formula & system & functional & remark & initial-state ΔBE(Ga 1s) vs. the Ga mean in the defect-free film [eV] & ΔE$_{B}$(Ga 1s, initial state) with respect to the same site in the defect-free cell [eV] \\
\hline
Ga-Zn-O in the amorphous phase (Ga:Zn at. ratio 2:1) & Ga atom (with a share of the trapped electrons; neighbours O at 1.85, 1.85 and 1.89 Å; nearest metal Ga at 2.38 Å; 4.75 Å from the defect) at interstitial H (charge -1; as a hydroxyl; nearest metals Ga at 2.4 Å, Zn at 2.5 Å, Ga at 2.7 Å, Zn at 2.8 Å and Ga at 2.9 Å) & DFT-r2SCAN & not checked against measurements; a learned potential made the glass; metals trap two of the electrons; includes a lasting rearrangement of the glass; without the cell's charged background, about 0.2 eV higher per unit of positive charge; with the core hole its sign may differ & -0.09 & -0.24 \\